DFT results

[r2SCAN+U] NiGeB2O6 [R-3] (remark: the magnetic order is undecided): maximum atomic magnetic moment μ_max = 1.74 μ_B, magnetization = 0.27 T, ferromagnetic stabilization energy relative to the lowest competing magnetic order = 0.0 meV per magnetic atom
[r2SCAN+U] strontium cobalt vanadium oxide SrCo2V2O8 [I4_1cd]: maximum atomic magnetic moment μ_max = 2.58 μ_B, magnetization = 0.00 T, ferromagnetic stabilization energy relative to the lowest competing magnetic order = -14 meV per magnetic atom
[HSE06] yttrium manganese sulfide Y2MnS4 [Cmc2_1]: maximum atomic magnetic moment μ_max = 4.43 μ_B, magnetization = 0.00 T, ferromagnetic stabilization energy relative to the lowest competing magnetic order = -8 meV per magnetic atom
[r²SCAN] Pr4CoSn8 intermetallic [Pmm2] (remark: 4f moments left out): maximum atomic magnetic moment μ_max = 1.17 μ_B, magnetization = 0.00 T, abs((N_↑ − N_↓)/(N_↑ + N_↓)) at E_F = 0.00 %, ferromagnetic stabilization energy relative to the lowest competing magnetic order = -21 meV per magnetic atom